Formula	Symmetry	System	Method	Density of states within about 0.4 eV of the Fermi level [states/eV per atom]
Mg3La4Ge	P4/mmm, #123	substitutional Pb on the Mg site (14-fold site), substituted fraction x = 1/12	HSE12	0.647
L12 TiPt3	Pm-3m	Ge substituting for Pt, 1 in 24	HSE06	0.583